Computed values

Crystal & Space group & Method & Remark & Energy of mixing from HfTiGe2O8 and HfTiSi2O8 in the Imm2 structure [meV/atom] \\
\hline
HfTiSiGeO8 & Imm2 & DFT (LDA) & doubtful: it includes the strain energy of another functional's geometry & 2.341 \\